Q: What does a dielectric-dependent hybrid + SOC give for the β-AlIn0.5Ga0.5O3/β-Al1.25In0.5Ga0.25O3 heterojunction on β-Al1.25In0.5Ga0.25O3(010)?
A: The electron barrier from the first layer into the second is 0.353 eV, the calculated first layer's gap is 5.16 eV and the calculated second layer's gap is 5.59 eV.

Q: What does HSE06 with r2SCAN's spin-orbit shift give for InSe on WSTe?
A: The calculated lower sheet's gap is 1.65 eV and the calculated upper sheet's gap is 2.39 eV.

Task: estimate the r2SCAN+rVV10 result for the cubic LiI(110)/trigonal GeO2(10-11) interface.
Answer: shortest distance across 1.82 Å

Task: estimate the r2SCAN meta-GGA result for Mg4TiN4 [P-1].
Answer: density 3.13 g/cm³, energy above competing phases 34 meV/atom and cohesive energy 4.58 eV/atom

Q: What does r2SCAN+rVV10 with HSE06 band edges give for cubic AlSb(100) covered by orthorhombic ScGe2(010) (remark: this method failed a lab check: a barrier's change between two metals on one substrate)?
A: The electron barrier is 0.952 eV and the hole barrier is 0.602 eV.

Q: What does r2SCAN+rVV10 give for Fm-3m Ag(100) on Fm-3m PbS(100) (remark: this method failed a lab check: work of separation)?
A: The work of separation is 0.977 J/m².

Q: What does r2SCAN+rVV10 with HSE06 band edges give for the monoclinic Cu2GeS3(010)/zinc-blende ZnTe(110) interface?
A: The valence offset (film less substrate) is -0.158 eV and the conduction offset (film less substrate) is -0.962 eV.

Task: estimate the HSE06 with spin-orbit coupling where it matters, at 300 K result for ZnIn2GeN4 [I-42m].
Answer: density-of-states mass of the electrons in HSE06 0.14 mₑ

Q: What does r2SCAN+rVV10 with HSE06 band edges give for the palmierite-type Ba3V2O8(0001)/cubic MgAl2O4(111) interface?
A: The valence offset (film less substrate) is -1.18 eV and the conduction offset (film less substrate) is -3.11 eV.

Q: What does r2SCAN+rVV10 with HSE06 band edges give for the tetragonal GeO2(110)/rhombohedral Ba2BiSbO6(10-14) interface?
A: The valence offset (film less substrate) is -1.82 eV and the conduction offset (film less substrate) is -0.770 eV.

Task: estimate the r2SCAN+rVV10 with HSE06 band edges result for the cubic ZrO2(110)/zinc-blende ZnTe(110) interface.
Answer: valence offset (film less substrate) -2.77 eV and conduction offset (film less substrate) 0.187 eV

Task: estimate the r2SCAN+rVV10 result for the monoclinic Ta2Se3(10-1)/orthorhombic BaPbO3(121) interface (remark: this method failed a lab check: work of separation).
Answer: work of separation 1.67 J/m²

Q: What does r2SCAN meta-GGA give for FeAlSi [I4mm]?
A: The bulk modulus is 164 GPa.

Q: What does r2SCAN meta-GGA give for Sc5O2 [C2/c]?
A: The mass that the first step takes up as Ni is 27.9 %.

Task: estimate the r2SCAN+rVV10 result for the orthorhombic Ru2Si(001)/monoclinic Cu2SiSe3(010) interface (remark: this method failed a lab check: work of separation).
Answer: work of separation 2.18 J/m²

Q: What does r2SCAN+rVV10 give for the L10 MnPt(001)/tetragonal AgLaOS(001) interface?
A: The shortest distance across is 2.79 Å and the interface dipole is 1.05 eV.